{"compound": "reaction C2H4* → 2 CH2* on Al/Cu-terminated η2-CuAl(001) (axes b < c < a)", "method": "optB88-vdW//rev-vdW-DF2", "remark": "not checked against measurements", "Δ_rE for separately adsorbed species [eV]": 0.26}
{"compound": "SiH2I2* → SiHI2* + H* on the Si-terminated tetragonal MoSi2(112) surface with 1.8 C6H6/nm² preadsorbed", "system": "1.65 nm² cell", "method": "rev-vdW-DF2", "remark": "not checked against measurements; an adsorbed state may be short-lived", "Δ_rE for separately adsorbed species [eV]": -0.92}
{"compound": "Si(100)-(2×1), with one Br on each dimer atom", "system": "etch step (*Si)2SiBr2 → the surface without it + SiBr2(g) (SiBr2 leaving; once the site has reacted with 1 Br2), 1.18 nm² cell", "method": "rev-vdW-DF2//r2SCAN+rVV10", "remark": "not checked against measurements; includes the strain of a crowded layer; one ligand starts as a bridge to another atom; other bonds change too", "energy of reaction to the adsorbed products, desorption energy not included [eV]": 0.03}
{"compound": "Ge(110), with one H on each top Ge atom", "system": "etch step (*Ge)(*GeH)GeBr2 + HBr(g) → (*Ge)GeBr3 + *GeH2 (HBr breaking the Ge-Ge chain bond; once the site has reacted with 1 HBr), 1.36 nm² cell", "method": "rev-vdW-DF2//r2SCAN+rVV10", "remark": "not checked against measurements; other bonds change too", "ΔE (separated reactants → product) [eV]": -0.38}